Computed values

alpha-Al₂O₃ (R3̄c), Ta interstitial, charge +2, spin 1/2, about Ci symmetry, nucleus: O with 4 Al at 1.90 to 2.22 Å and 1 Ta at 2.08 Å, 2.08 Å from the atom with the most spin, mean of 2 alike
functional: DD-PBE0 on HSE06 geometries
remark: this charge is never the stable one
¹⁷O isotropic hyperfine coupling constant: -0.36 MHz
¹⁷O dipolar hyperfine coupling T (A∥ = a_iso + 2T): -4.99 MHz
e²qQ/h for ¹⁷O: -1.71 MHz
net spin within the atom's Voronoi cell: 0.038 electrons

bare W(110), one impact of a neutral 50 eV Ar atom, incident at 75° from the normal, on a line that passes 1.79 Å from W at the top and 1.24 Å from W at the top, slab at 0 K, at the moment of the greatest force on the projectile
functional: RPBE on r2SCAN geometries
remark: not checked against measurements; one trajectory, not a mean
PE vs. resting slab + distant projectile: 3.63 eV

MeCp-precovered Rh(111) (1.9 ligands/nm²) with adsorbed N₂, surface cell area 1.57 nm²
functional: optB88-vdW//rev-vdW-DF2
remark: the same calculation in rev-vdW-DF2 missed its lab check on clean surfaces; the clean surface's cell may differ in width
ΔΔE_ads vs. clean surface (positive = weaker binding): -0.04 eV

gas-phase reaction of Pt(CH₃)₂(CO) with HBr giving the oxidative-addition product PtH(CH₃)₂Br(CO)
functional: ωB97X-D3(BJ)
remark: a species has a lower, rearranged form
q_Hirshfeld(Pt) in the product: 0.39 e

clean Si(111)-2×2 with adatoms, band of the symmetric As-H stretch of AsH2 bonded to Si (one mode per cell) at the reacting site after the step AsH3(g) → AsH2* + H* (at an adatom and the nearest rest atom (bare Si and bare Si)), 1.5 nm² cell
functional: DFT-PBEsol
remark: the product may have lower forms
ν̃_harm: 2099 cm⁻¹

gaseous NiS, name: nickel monosulfide
functional: binary-encounter-Bethe (BEB) theory on G0W0 levels//ωB97X-D3(BJ)
remark: not checked against measurements
maximum total EI cross section: 8.00 Å²
incident electron energy at maximum ionization cross section: 84 eV

RuTi (Pm3̄m), Ge diffusion by exchange with a vacancy, substituting for Ru, as a complex with a vacant Ru site
functional: optB86b-vdW on r2SCAN geometries
remark: not checked against measurements; an upper bound; activation energies built on it missed their lab check
3D migration barrier: 4.08 eV
highest saddle-point energy for solute jumps, relative to the most stable solute–vacancy pair: 2.97 eV

HfB2 (P6/mmm), Sc migration by the vacancy mechanism, on Hf's site, paired with a vacancy of Hf
functional: RPBE on r2SCAN geometries
remark: not checked against measurements; activation energies built on it missed their lab check
Em in the (001) plane: 6.20 eV
upper limit on the migration energy for diffusion in all three dimensions: 8.55 eV
highest saddle-point energy for solute jumps, relative to the most stable solute–vacancy pair: 5.03 eV

hydroxylated β-Ga₂O₃(010) (5.8 terminal OH/nm², 5.8 bridging OH/nm²), C atom (in C2H3O2; bonded to 3 H and C) of the adsorbed product of the step OH* + AcOH → OAc* + H2O, surface concentration Γ = 0.73 nm⁻²
functional: r2SCAN+rVV10
remark: the product may have lower forms
bonded C–H distance: 1.09 Å
internuclear distance of the carbon-carbon bond: 1.49 Å
Δz above the uppermost heavy atom of the adsorbate-free surface: 2.0 Å

Ti₅Si₃ (P6₃/mcm), K dissolved, Δμi ≤ 0 and vacancy E_f ≥ 0 as the only bounds on the rich limits, no limits from other compounds
functional: RPBE on r2SCAN geometries
remark: the same calculation in r2SCAN missed its lab check
equilibrium activation energy for diffusion by the Ti vacancy mechanism, relative to its most stable site (Ti-rich limit): 4.89 eV
Q (V_Ti mechanism, equilibrium, Si-rich, from the most stable site): 3.69 eV

AlH3(N(CH3)3) adsorbed on Ru(0001) precovered with 2.5 acac per nm², 1.59 nm² cell, acac: acetylacetonate
functional: rev-vdW-DF2
net QTAIM charge on the adsorbate: 0.77 e
adsorbate-induced work function change: -0.86 eV
highest unscaled harmonic adsorbate frequency ω_max: 3055 cm⁻¹

fluorine-terminated bixbyite-type Y₂O₃(111) with a F surface density of 3.1 nm⁻², reaction Y* + 3 F* + 3 Si(CH3)3(OCH3)(g) → Y vacancy + Y(OCH3)3(g) + 3 SiF(CH3)3(g) at a top Y atom (originally bonded to 3 O and 3 F), 1.94 nm² surface cell
functional: HSE06-D3(BJ)//r2SCAN+rVV10
remark: r2SCAN+rVV10 missed its lab check on which materials etch
net reaction energy per atom removed: 8.68 eV